Formula  Method  Length of the new zirconium–hydrogen bond in the first reaction product [angstrom]  MBO(Zr–H) for the new bond in the first product  Hirshfeld partial charge on the Zr atom of the first product [e]  new Si–F bond length in the second product [angstrom]  Mayer bond index for the Si-F bond formed in the second product  Charge on the silicon centre in the second product by Hirshfeld partitioning [e]
homogeneous gas reaction in which ZrF₄ and SiH(CH₃)₃ swap ligands to yield ZrHF₃ and SiF(CH₃)₃  ωB97X-D3(BJ)  1.85  0.97  0.95  1.62  1.07  0.45